DFT results

We ran HSE06+D3(BJ)//r2SCAN+rVV10 on a 6-atom silver nucleus on the surface of monolayer MoS₂ (adsorption only, no surface reaction) (remark: the same calculation in r2SCAN+rVV10 missed its lab check; the flat form isn't level) and found that its energy of the heaped or upright form less the flat-lying form is -0.29 eV.

We ran GGA-PBEsol on a supported Ir_5 cluster on a graphene sheet (adsorption only, no surface reaction) (remark: the same calculation in r2SCAN+rVV10 missed its lab check; the flat form isn't level) and found that its energy of the heaped or upright form less the flat-lying form is -1.13 eV.

When Rh_n (n = 3) on O-precovered Ru(0001) (¼ ML O in hcp hollows, 2×2 periodicity) (adsorption only, no surface reaction) is calculated with r2SCAN+rVV10 (remark: this method missed its lab check; rests on an intact structure that is metastable against reacting with the surface; the slab's magnetism may be an artefact), the energy of the heaped or upright form less the flat-lying form is 2.13 eV.

When Al ad-cluster of 6 atoms on Ir(111) (adsorption only, no surface reaction) is calculated with RPBE (remark: the same calculation in r2SCAN+rVV10 missed its lab check), the energy of the heaped or upright form less the flat-lying form is 1.61 eV.

When a cluster of 6 Ni atoms on TiN(111) where the next N layer is replaced in full by O (adsorption only, no surface reaction) is calculated with RPBE (remark: the same calculation in r2SCAN+rVV10 missed its lab check; an idealized termination), the energy of the heaped or upright form less the flat-lying form is -0.68 eV.

When a 6-atom W cluster on bare CoSi2(111), ending in a Si-Co-Si trilayer (unreacted with the surface) is calculated with r2SCAN+rVV10 (remark: this method missed its lab check; rests on an intact structure that is metastable against reacting with the surface; the flat form isn't level), the energy of the heaped or upright form less the flat-lying form is -0.08 eV.

We ran rev-vdW-DF2 on a 4-atom Al cluster on monolayer WS2 (unreacted with the surface) (remark: the same calculation in r2SCAN+rVV10 missed its lab check) and found that its energy of the heaped or upright form less the flat-lying form is 0.68 eV.

We ran HSE06+D3(BJ)//r2SCAN+rVV10 on 2-atom Pd cluster supported on α-cristobalite SiO₂(101) with a single-silanol density of 4.9 nm⁻² (adsorption only, no surface reaction) (remark: the same calculation in r2SCAN+rVV10 missed its lab check) and found that its energy of the heaped or upright form less the flat-lying form is 0.57 eV.

We ran RPBE on platinum cluster (n = 2) on a bare ZrN(100) substrate (adsorption only, no surface reaction) (remark: the same calculation in r2SCAN+rVV10 missed its lab check; the program warned about an electronic state) and found that its energy of the heaped or upright form less the flat-lying form is 0.70 eV.

When a 6-atom Co cluster on bare cubic TaN(100), distorted (unreacted with the surface) is calculated with RPBE (remark: the same calculation in r2SCAN+rVV10 missed its lab check; a soft, vacancy-free slab, unlike the real crystal; the flat form isn't level), the energy of the heaped or upright form less the flat-lying form is -0.14 eV.

We ran GGA-PBEsol on a 4-atom Mo cluster adsorbed on Si(111) whose top Si atoms each carry one CH₃ (adsorption only, no surface reaction) (remark: the same calculation in r2SCAN+rVV10 missed its lab check; may include a change of the surface itself; rests on an intact structure that is metastable against reacting with the surface) and found that its energy of the heaped or upright form less the flat-lying form is -0.37 eV.

We ran r2SCAN+rVV10 on a 6-atom ruthenium cluster on the bare (0001) face of β-Si₃N₄ (adsorption only, no surface reaction) (remark: this method missed its lab check; the surface is metastable, as it has a lower form) and found that its energy of the heaped or upright form less the flat-lying form is 1.13 eV.

When Ti ad-cluster of 4 atoms on Cu(100) (adsorption only, no surface reaction) is calculated with GGA-PBEsol (remark: the same calculation in r2SCAN+rVV10 missed its lab check; its magnetic state differs between methods), the energy of the heaped or upright form less the flat-lying form is 1.22 eV.

We ran HSE06+D3(BJ)//r2SCAN+rVV10 on Ta_2 on α-Al₂O₃(0001) with 15.3 μ-OH per nm² (hydroxylated surface) (adsorption only, no surface reaction) (remark: the same calculation in r2SCAN+rVV10 missed its lab check; rests on an intact structure that is metastable against reacting with the surface) and found that its energy of the heaped or upright form less the flat-lying form is 0.11 eV.

We ran r2SCAN+rVV10 on molybdenum cluster (n = 3) on a bare RuAl(110) substrate (adsorption only, no surface reaction) (remark: this method missed its lab check; the program warned about an electronic state; the slab's magnetism may be an artefact) and found that its energy of the heaped or upright form less the flat-lying form is 2.48 eV.

We ran r2SCAN+rVV10 on a 4-atom Pd cluster on monolayer WSe2 (unreacted with the surface) (remark: this method missed its lab check) and found that its energy of the heaped or upright form less the flat-lying form is -0.19 eV.